methylated amorphous SiO2 (a model of SiOCH), with 2.8 Si-CH3 and 1.4 OH per nm², bis(cyclopentadienyl)ruthenium adsorbed on a full inhibitor layer of acetic acid (bound by AcOH + OH* → C2H3O2* + H2O; 0.7 per nm²), 1.45 nm² cell, gas at 10 Pa by transition-state theory on ωB97M-V//r²SCAN+rVV10 (remark: not checked against measurements; one patch of a glass that a learned potential made; the slab may have a lower form; with estimated vibrations) => lg θ_eq for molecular adsorption at 250 °C, with no reactions considered -7.1
hydroxylated monoclinic ZrO2(-111), with 4.5 bridging OH per nm², tricarbonyl(trimethylenemethane)ruthenium adsorbed on a full inhibitor layer of aniline (bound by aniline + OH* → C6H6N* + H2O; 2.3 per nm²), 1.33 nm² cell, gas at 10 Pa by transition-state theory on HSE06-D3(BJ)//r²SCAN+rVV10 (remark: not checked against measurements; with estimated vibrations) => lg θ_eq for molecular adsorption at 250 °C, with no reactions considered -4.8
non-crystalline Si3N4 with 4.3 surface NH2 and 4.3 surface NH per square nanometer, (cyclopentadienyl)tris(dimethylamido)hafnium adsorbed on a full inhibitor layer of butyltrihydroxysilane (bound by Si(nBu)(OH)3 + NH2* → SiC4H11O3* + NH3; 3.4 per nm²), lateral cell area 1.16 nm², under 10 Pa of gas by transition-state theory on optB88-vdW//r²SCAN+rVV10 (remark: not checked against measurements; one patch of a glass that a learned potential made; the slab has a lower form; with estimated vibrations) => lg θ_eq for molecular adsorption at 250 °C, with no reactions considered -6.1
amorphous Al2O3 with 7.2 OH per nm², Mo(CO)6 adsorbed on a full inhibitor layer of butylamine (bound by BuNH2 + OH* → C4H10N* + H2O; 3.6 per nm²), less one molecule per cell,, 1.11 nm² cell, gas at 10 Pa by transition-state theory on ωB97M-V//r²SCAN+rVV10 (remark: not checked against measurements; one patch of a glass that a learned potential made; the slab has a lower form; with estimated vibrations) => lg θ_eq for molecular adsorption at 250 °C, with no reactions considered -6.3
TiN(100) (clean surface), (benzene)(1,3-cyclohexadiene)ruthenium adsorbed on a full inhibitor layer of aniline (bound by aniline → C6H6N* + ½ H2; 4.5 per nm²), less one molecule per cell,, lateral cell area 1.78 nm², under 10 Pa of gas by transition-state theory on rev-vdW-DF2//r²SCAN+rVV10 (remark: not checked against measurements; its electronic state is in doubt; with estimated vibrations) => lg θ_eq for molecular adsorption at 250 °C, with no reactions considered -9.1
non-crystalline HfO2 with 6.7 surface OH groups per square nanometer, tetrakis(dimethylamido)hafnium adsorbed on a full inhibitor layer of iodoethane (bound by EtI → C2H5* + I*; 1.7 per nm²), lateral cell area 1.19 nm², under 10 Pa of gas by transition-state theory on optB88-vdW//r²SCAN+rVV10 (remark: not checked against measurements; crowded by its periodic images; one patch of a glass that a learned potential made; with estimated vibrations) => lg θ_eq for molecular adsorption at 250 °C, with no reactions considered -13.2
non-crystalline TiO2 with 4.1 surface OH groups per square nanometer, tetrakis(dimethylamido)hafnium adsorbed on a full inhibitor layer of butanethiol (bound by BuSH + OH* → C4H9S* + H2O; 2.7 per nm²), lateral cell area 1.46 nm², under 10 Pa of gas by transition-state theory on HSE06-D3(BJ)//r²SCAN+rVV10 (remark: not checked against measurements; one patch of a glass that a learned potential made; with estimated vibrations) => lg θ_eq for molecular adsorption at 250 °C, with no reactions considered -0.9
amorphous WO3 with 4.1 OH per nm² (a model of tungsten's native oxide), bis(ethylcyclopentadienyl)ruthenium adsorbed on a full inhibitor layer of (dimethylamino)trimethylsilane (bound by SiMe3(NMe2) + H* → SiC3H9* + C2H7N; 2.7 per nm²), less one molecule per cell,, 1.46 nm² cell, gas at 10 Pa by transition-state theory on optB88-vdW//r²SCAN+rVV10 (remark: not checked against measurements; one patch of a glass that a learned potential made; with estimated vibrations) => lg θ_eq for molecular adsorption at 250 °C, with no reactions considered -3.8
bare (001) face of TiSi2 in the C54 structure (Strukturbericht notation), tetrakis(ethylmethylamido)hafnium adsorbed, lateral cell area 1.57 nm², under 10 Pa of gas by transition-state theory on optB88-vdW//r²SCAN+rVV10 (remark: not checked against measurements; includes a rearrangement of the surface; the slab has a lower form) => lg θ_eq for molecular adsorption at 250 °C, with no reactions considered 0.0
bare (0001) face of ruthenium, tetrakis(tert-butoxo)hafnium adsorbed on a full inhibitor layer of butanethiol (bound by BuSH → C4H9S* + ½ H2; 5.7 per nm²), lateral cell area 1.57 nm², under 10 Pa of gas by transition-state theory on r²SCAN+rVV10 (remark: not checked against measurements; with estimated vibrations) => lg θ_eq for molecular adsorption at 250 °C, with no reactions considered -10.3
a-MoO3 surface (4.1 OH nm⁻²) representing the native oxide of molybdenum, MoCl5 adsorbed, lateral cell area 1.46 nm², under 10 Pa of gas by transition-state theory on r²SCAN+rVV10 (remark: not checked against measurements; one patch of a glass that a learned potential made) => lg θ_eq for molecular adsorption at 250 °C, with no reactions considered -3.3
bare (110) face of molybdenum, aniline adsorbed, lateral cell area 1.12 nm², under 10 Pa of gas by transition-state theory on rev-vdW-DF2//r²SCAN+rVV10 (remark: this method missed its lab check on desorption) => lg θ_eq for molecular adsorption at 250 °C, with no reactions considered 0.0